| Compound | Space group | System | Functional | Remark | Result |
|---|---|---|---|---|---|
| NH3 on fluorinated α-Al2O3(1-102) with a terminal F coverage of 8.2 nm⁻² and a bridging F coverage of 8.2 nm⁻² | - | coverage 0.82 per nm², intact | RPBE-D3//r2SCAN+rVV10 | not checked against measurements; the surface is metastable, as it has a lower form; a bond of the surface opens | ΔE_ads (negative means binding) -1.40 eV |
| intermediate in the aqueous cleavage of the Si-N bond of Si(OH)3-NH2 (a cluster model of silicon nitride) by acid hydrolysis with H3O⁺ | - | 1 further explicit water, etchant at 1 mol/L, associative path; at this point: adduct | ωB97M-V/SMD//B3LYP-D4 | - | Wiberg bond index (WBI) for the Si-N bond to the departing group 0.47; IAO net charge q(Si) of the central atom 1.89 e; q_IAO(leaving N) -0.77 e |
| initially clean GaN(10-10) with 2.0 adsorbed HF molecules per nm² | - | 0.99 nm² cell | RPBE//r2SCAN+rVV10 | - | vacuum-level shift ΔE_vac from the unmodified surface, with the slab-interior potential as reference 0.77 eV |
| amorphous HfO2 film surface with an areal OH density of 6.7/nm² | - | reaction O-H* + HfCp2Me2 → O-Hf(C5H5)2Me* + CH4 (HfCp2Me2 = bis(cyclopentadienyl)dimethylhafnium) at a full inhibitor layer of acetylacetone (enol) (bound by Hacac + OH* → C5H7O2* + H2O; 3.3 per nm²), less one molecule per cell,, 1.19 nm² cell | optB88-vdW//r2SCAN+rVV10 | not checked against measurements; a higher saddle may lie on the way; a spectator ligand has slipped on or left its metal; an unconfirmed saddle; one patch of a glass that a learned potential made | E_TS − E(separated reactants) 1.70 eV; E_a from the adsorbed state 2.50 eV; transition-state destabilization by the inhibitor (positive if raised), inhibited minus uninhibited surface at their respective best sites 2.16 eV |
| melt-quenched amorphous InGaZnO4 (quench rate 3 K/ps) | - | O atom (bonded to 1 In and 3 Zn at 1.92 to 2.12 Å), defect-free, quenched sample 4 | LAK on r2SCAN geometries | such values missed their lab check; a learned potential made the glass | ¹⁷O C_Q 3.06 MHz |
| GaAs | F-43m | antiphase boundary on (110), after sliding sideways from the ideal structure | r2SCAN | - | normal displacement across the fault (positive for expansion) 0.043 Å |
| polar o-phase (Pca21) ZrO2 (111) film with 3 layers of metal ions and vacuum on both sides | - | polar axis c, bare | r2SCAN+rVV10 | not checked against measurements; the k-mesh can miss a band edge | depth of the bulk conduction band minimum below the vacuum level of the positive polar face 2.54 eV; bulk-referenced electron affinity (negative polarization face) 3.31 eV |
| gaseous Ni(N2)⁻ | - | doublet, in loosely held pieces, anion of: (dinitrogen)nickel | ωB97X-D3(BJ) | - | ω_harm (mode 1 of 3, numbered by increasing wavenumber) 22 cm⁻¹; ω_harm (mode 2 of 3, numbered by increasing wavenumber) 67 cm⁻¹; ω_harm (mode 3 of 3, numbered by increasing wavenumber) 2495 cm⁻¹ |
| gas-phase reaction Al(CH3CH(CH2)CH3)2Br → AlH(CH3CH(CH2)CH3)Br + CH3C(CH2)CH3 | - | - | CCSD(T)//PBE0-D3(BJ) | the same calculation in ωB97M-V missed its lab check on main-group barriers | activation enthalpy at 298 K (one step) 114.6 kJ/mol |
| CuAu-ordered AlGaAs2 | - | Au interstitial, an ordered alloy, in the growth that favours it most, with chemical potentials relative to the elements of 0 eV for Au | r2SCAN with HSE06 band edges | a lower state may be missing; the defect may not keep this charge in a larger cell; not checked against measurements | formation energy E_f of the defect with charge +2 for a Fermi level at the top of the valence band 1.83 eV |
| isolated Rb⁰–Tl⁰ atom pair | - | lowest electronic state found, spin-unrestricted | scalar-relativistic r2SCAN | - | N_α − N_β at R = 0.35 Å 2; N_α − N_β at R = 0.4 Å 4; N_α − N_β at R = 0.45 Å 4; N_α − N_β at R = 0.5 Å 4; N_α − N_β at R = 0.6 Å 4; N_α − N_β at R = 0.7 Å 2 |
| the reaction Al(CH3CH(CH2)CH3)F2* → AlF2* + CH3CH(CH2)CH3* on Al-terminated γ-TiAl(110) | - | - | r2SCAN+rVV10//rev-vdW-DF2 | the same calculation in rev-vdW-DF2 missed its lab check; the slab's lower magnetic state isn't used; the top lies below the separated reactants or products | E_a from the adsorbed reactant 0.59 eV; transition-state level on the energy profile, with the gas-phase reactant as zero -1.71 eV |